{"compound": "ZnO", "space_group": "Pnma", "system": "(001) surface, film thickness 5.2 Å", "method": "HSE06", "calculated bandgap energy [eV]": 3.14, "observed": "bulk ZnO (P63mc): band gap = 3.4 eV (0 K)"}
{"compound": "ZrPt2Se4Te2", "space_group": "Cm", "system": "sheet, number of layers: 2", "method": "r2SCAN+D3(BJ)", "calculated bandgap energy [eV]": 0.00}
{"compound": "CoPd2", "space_group": "C2/m", "method": "HISS", "calculated bandgap energy [eV]": 0.00}
{"compound": "BaAuSn", "system": "(11-20) film, around 12 angstroms thick, outermost tin swapped out for germanium", "method": "HSE06", "calculated bandgap energy [eV]": 0.00}